DFT results

At the PET-MAD-S 1.6 (machine-learned potential) level, HfGe$_{2}$ (Cmcm, orthorhombic) ((001) plane strained biaxially by +1.5%) shows a lowest optical phonon at the zone centre (negative if imaginary) of 67.54 cm⁻¹.
According to r2SCAN, NaGaAs (C2/m) (at 6 GPa) has a lowest optical phonon at the zone centre (negative if imaginary) of 86.52 cm⁻¹.
At the PBEsol level, TiCo2In (Fm-3m) (on the lattice of HfCo2In) shows a lowest optical phonon at the zone centre (negative if imaginary) of 166.3 cm⁻¹.
At the MACE-MPA-0 (machine-learned potential) level, PtPd$_{2}$Si$_{2}$ (P4/mbm, tetragonal) shows a lowest optical phonon at the zone centre (negative if imaginary) of 28.08 cm⁻¹.
At the rVV10 level, black P (-1.5% axial strain in the [100] direction) shows a lowest optical phonon at the zone centre (negative if imaginary) of 131.7 cm⁻¹.
According to PBEsol, Zr$_{3}$ScCd$_{4}$ (I4mm, tetragonal) (lattice parameters set to Zr$_{3}$ScAu$_{4}$ values) has a lowest optical phonon at the zone centre (negative if imaginary) of 59.56 cm⁻¹.
At the r2SCAN level, Mg$_{2}$Zn$_{4}$SeTe$_{5}$ (P3m1, trigonal) shows a lowest optical phonon at the zone centre (negative if imaginary) of 24.69 cm⁻¹, a mean lattice thermal conductivity at 300 K of 5.986 W/(m K), a lattice thermal conductivity across the c axis at 300 K of 6.458 W/(m K) and a mean lattice thermal conductivity at 300 K with a single isotope of each element of 6.162 W/(m K).
At the HSE06 level, Mg$_{2}$AuCu$_{3}$ (R$\bar{3}$m, rhombohedral) shows a lowest optical phonon at the zone centre (negative if imaginary) of 66.94 cm⁻¹.
At the r2SCAN+rVV10 level, Pb$_{2}$CdO$_{2}$I$_{2}$ (C2/m, monoclinic) shows a lowest optical phonon at the zone centre (negative if imaginary) of 48.94 cm⁻¹.
According to HSE06, TiCuGaAl (Pmmm, orthorhombic) (lattice parameters set to HfCuGaAl values) has a lowest optical phonon at the zone centre (negative if imaginary) of 99.88 cm⁻¹.
At the HSE06 level, Pd2In3 (P-3m1) (-1.6% biaxial strain in the (0001) plane) shows a lowest optical phonon at the zone centre (negative if imaginary) of 92.11 cm⁻¹.
At the r2SCAN level, Ni$_{2}$Ag$_{2}$Zn (I4/mmm, tetragonal) shows a lowest optical phonon at the zone centre (negative if imaginary) of 90.73 cm⁻¹.